First-principles data

tetragonal Ga6 Mg1 Zr1 (space group #123), neutral magnesium on the gallium site (Mg(Ga)) (site 1 of 2), 32-atom cell, from the pure elements by OFR2 (remark: doubtful: it includes the strain energy of another functional's geometry) => formation energy E_f -0.03 eV
tetragonal Ga1 Hf1 Rh2 (space group #123), neutral nitrogen at an interstitial site (Nᵢ), 32-atom cell, from the pure elements by r2SCAN meta-GGA => formation energy E_f 0.37 eV
tetragonal Ag2 Cu1 S4 Ti1 (space group #121), neutral missing titanium atom (v(Ti)), 40-atom cell, from the pure elements by WC (remark: doubtful: it includes the strain energy of another functional's geometry) => formation energy E_f 6.54 eV
Y4GaTeSe2 (space group P2/m), neutral Ga-on-Te antisite, 32-atom cell, from the pure elements by r2SCAN meta-GGA => formation energy E_f 1.90 eV
tetragonal Al5 La1 Y4 (space group #123), neutral yttrium on the aluminum site (Y(Al)) (14-fold site), 40-atom cell, from the pure elements by DFT (PBEsol) => formation energy E_f 1.60 eV
tetragonal Al1 Ga1 Mn1 (space group #131), neutral manganese on the aluminum site (Mn(Al)), 24-atom cell, from the pure elements by DFT (PBEsol) => formation energy E_f 1.62 eV
trigonal O6 Sb1 Te1 Tl1 (space group #149), neutral xenon at an interstitial site (Xeᵢ), 27-atom cell, from the pure elements by DFT-LDA (remark: doubtful: it includes the strain energy of another functional's geometry) => formation energy E_f 1.81 eV
monoclinic Al2 As3 Ga3 N2 (space group #8), neutral native arsenic interstitial (Asᵢ), 40-atom cell, from the pure elements by DFT-LDA (remark: doubtful: it includes the strain energy of another functional's geometry) => formation energy E_f 1.88 eV
trigonal Hf2 Se10 Sn1 Zr2 (space group #164), neutral missing selenium atom (v(Se)) (site 3 of 5), 45-atom cell, from the pure elements by SevenNet-l3i5+D3(BJ) (machine-learned potential) => formation energy E_f 2.79 eV
monoclinic As1 Ga4 P2 Sb1 (space group #6), neutral missing gallium atom (v(Ga)) (next to 3 P and 1 Sb), 32-atom cell, from the pure elements by r2SCAN meta-GGA => formation energy E_f 3.00 eV
tetragonal Fe1 Ir2 Ni1 Ta2 Zn2 (space group #115), neutral missing nickel atom (v(Ni)), 32-atom cell, from the pure elements by PET-OMat-S (machine-learned potential) => formation energy E_f 1.45 eV
hexagonal Ga1 Rh1 Zn2 (space group #194), neutral carbon at an interstitial site (Cᵢ), 32-atom cell, from the pure elements by PET-OMAD-S (machine-learned potential) => formation energy E_f 1.96 eV
hexagonal Mo1 Nb2 Se8 W1 (space group #187), neutral fluorine at an interstitial site (Fᵢ), 36-atom cell, from the pure elements by HSE06+D3(BJ) (remark: doubtful: it includes the strain energy of another functional's geometry) => formation energy E_f -1.08 eV
tetragonal Co4 Fe3 Ni1 Pt2 (space group #99), neutral missing cobalt atom (v(Co)) (site 4 of 4), 40-atom cell, from the pure elements by r2SCAN meta-GGA => formation energy E_f 1.18 eV
monoclinic Al5 P4 Sb1 (space group #8), neutral native phosphorus interstitial (Pᵢ), 30-atom cell, from the pure elements by SCAN (remark: doubtful: it includes the strain energy of another functional's geometry) => formation energy E_f 2.72 eV
monoclinic Ge3 Sn1 (space group #5), neutral missing germanium atom (v(Ge)) (site 5 of 5), 36-atom cell, Sn-rich by mBEEF (remark: doubtful: it includes the strain energy of another functional's geometry) => formation energy E_f 2.40 eV
rhombohedral Au1 K3 Se2 (space group #167), neutral missing gold atom (v(Au)), 24-atom cell, from the pure elements by r²SCAN+D4 (remark: doubtful: it includes the strain energy of another functional's geometry) => formation energy E_f 1.75 eV
orthorhombic F7 I1 Pb4 (space group #63), neutral iodine on the lead site (I(Pb)) (8-fold site), 24-atom cell, from the pure elements by DFT (PBEsol) (remark: doubtful: the cell's symmetry or starting geometry may have kept it from a lower structure) => formation energy E_f 5.62 eV
monoclinic Hf1 Pt1 Se6 Sn1 (space group #8), neutral missing selenium atom (v(Se)) (next to 1 Hf and 2 Sn), 27-atom cell, from the pure elements by DFT-LDA (remark: doubtful: it includes the strain energy of another functional's geometry) => formation energy E_f 1.81 eV
cubic In1 Nb1 V4 (space group #216), neutral missing niobium atom (Va(Nb)), 24-atom cell, from the pure elements by MACE-MPA-0 (machine-learned potential) => formation energy E_f 3.19 eV
trigonal Pt2 S1 Se5 Sn1 (space group #156), neutral missing platinum atom (v(Pt)) (next to 3 S and 3 Se), 36-atom cell, from the pure elements by DFT-LDA (remark: doubtful: it includes the strain energy of another functional's geometry) => formation energy E_f 3.81 eV
monoclinic Mg1 Se2 Zn1 (space group #8), neutral missing zinc atom (v(Zn)) (site 1 of 3), 24-atom cell, from the pure elements by MACE-MPA-0+D3(BJ) (machine-learned potential) => formation energy E_f 3.12 eV
monoclinic Ag3 Pt5 (space group #8), neutral missing platinum atom (v(Pt)) (site 3 of 3), 32-atom cell, Pt-rich by MACE-MPA-0 (machine-learned potential) => formation energy E_f 1.44 eV
cubic La1 Pd7 (space group #225), neutral palladium on the lanthanum site (Pd(La)), 32-atom cell, Pd-rich by r²SCAN+SOC (remark: doubtful: it includes the strain energy of another functional's geometry) => formation energy E_f 0.70 eV
Y6PAs5 (space group C2/m), neutral As vacancy (site 3 of 3), 36-atom cell, from the pure elements by r2SCAN meta-GGA => formation energy E_f 3.71 eV
tetragonal Cs1 F6 Ni2 (space group #141), neutral missing cesium atom (v(Cs)), 36-atom cell, from the pure elements by DFT (PBEsol) => formation energy E_f 4.76 eV
triclinic Mo2 Ru1 Te4 (space group #1), neutral missing tellurium atom (v(Te)) (site 3 of 8), 28-atom cell, from the pure elements by r²SCAN+D3(BJ) => formation energy E_f 2.50 eV
triclinic Hf5 N4 Ti2 Zr1 (space group #1), neutral missing titanium atom (v(Ti)), 36-atom cell, from the pure elements by HSE06 hybrid DFT (remark: doubtful: it includes the strain energy of another functional's geometry) => formation energy E_f 3.88 eV
In2SnGeTe4 (space group P2/m), neutral Ge vacancy, 32-atom cell, from the pure elements by r²SCAN+rVV10+SOC => formation energy E_f -0.23 eV
trigonal Ge1 Zr2 (space group #157), neutral missing germanium atom (v(Ge)) (site 1 of 2), 27-atom cell, Ge-rich by PET-OMat-S (machine-learned potential) => formation energy E_f 2.79 eV
rhombohedral Mg5 N8 Ta3 (space group #166), neutral missing magnesium atom (v(Mg)) (site 2 of 3), 32-atom cell, from the pure elements by SCAN+rVV10 (remark: doubtful: it includes the strain energy of another functional's geometry) => formation energy E_f 3.00 eV
hexagonal Al1 C2 Ta2 Zr1 (space group #194), neutral zirconium on the aluminum site (Zr(Al)), 48-atom cell, from the pure elements by HSE06 hybrid DFT (remark: doubtful: it includes the strain energy of another functional's geometry) => formation energy E_f 0.98 eV